Simulation summary

ilmenite-type CuVO3 (R-3) | r²SCAN+U | D_calc: 5.35 g/cm³ | ΔE vs. competing phases: 15 meV per atom